First-principles data

[PET-MAD-S 1.6+D3(BJ) (machine-learned potential)] HgGaBr4 (P-1), at 3 GPa (remark: without LO-TO splitting): highest zone-center phonon frequency = 300 cm-1
[r²SCAN] In₂GaAlSb₂As₂ (No. 1): formation energy = -0.3 eV/atom
[r²SCAN] YAgSe₂ (No. 12), biaxially strained by -0.5% in the (010) plane: lattice constant a = 15.50 Å, lattice constant b = 4.204 Å, lattice constant c = 7.181 Å, density = 5.649 g/cm³, mean distance to the nearest neighbour = 2.696 Å, shortest distance from Y to its first shell of neighbours = 2.864 Å; vs experiment: unstrained YAgSe2 (orthorhombic, AgErSe2 type, P212121): density = 5.79 g/cm³ (X-ray density)
[GGA-PBEsol] MnFeB2 (Amm2), +3% biaxial strain in the (001) plane: volume = 8 Å³/atom
[HSE] Ti3NbAl4 (C2) (remark: doubtful: it includes the strain energy of another functional's geometry): formation energy = -0.4 eV/atom
[GGA-PBEsol] ZrHfZn₄ (No. 216): formation energy = -0.3 eV/atom
[rVV10] Na2ScO6Cl (R-3): volume = 10 Å³/atom
[SCAN] LaRuP (P63/mmc): formation energy = -1.0 eV/atom
[r²SCAN] BaLaMnO₄ (No. 107): lowest optical phonon at the zone centre (negative if imaginary) = 89.53 cm⁻¹
[HSE] SnSi3 (P2/m): computed band gap = 0.6 eV
[optB86b-vdW] In₃Al₂AsN₂P₂ (No. 8) (remark: doubtful: it includes the strain energy of another functional's geometry): energy of mixing from In3Al2N3P2 and In3Al2As3P2 in the Cm structure = 63.77 meV/atom
[GGA-PBEsol] TiIrGe (No. 187), -0.75% strain applied along the [0001] axis: volume = 15 Å³/atom
[SevenNet-l3i5 (machine-learned potential)] Nb₂Si (No. 140): volume = 16 Å³/atom
[r²SCAN] Sc4MgAg (P4/mmm): density of states within about 0.2 eV of the Fermi level = 1.677 states/eV per atom, Drude plasma energy (mean over directions) = 3.261 eV, Drude plasma energy (in the basal plane) = 3.685 eV, Drude plasma energy (along c) = 2.182 eV, resistivity times mean free path, ρλ (mean over directions) = 11.79 10⁻¹⁶ Ω m², resistivity times mean free path, ρλ (in the basal plane) = 9.602 10⁻¹⁶ Ω m²
[PET-OMat-S (machine-learned potential)] W₅Pt (No. 65) (remark: without LO-TO splitting): highest zone-center phonon frequency = 187 cm-1
[r2SCAN+rVV10] YIn2SbTe6 (Pm), on the lattice of BiIn2SbTe6: lowest optical phonon at the zone centre (negative if imaginary) = 20.00 cm⁻¹